{"formula": "substitutional Au on the Zr site in amorphous Zr41Si11N48", "case": "mean over sites", "xc": "PBEsol on r2SCAN geometries", "remark": "not checked against measurements; a learned potential made the glass; some hops don't start from their lowest state; sites were chosen for an easy hop of the host's atom", "migration energy for exchange with a neighbouring Zr vacancy [eV]": 0.35}
{"formula": "substitutional Pt on the Zr site in amorphous ZrB2", "case": "mean over sites", "xc": "PBEsol on r2SCAN geometries", "remark": "not checked against measurements; a learned potential made the glass; some hops end in hardly any well; sites were chosen for an easy hop of the host's atom", "migration energy for exchange with a neighbouring Zr vacancy [eV]": 1.19}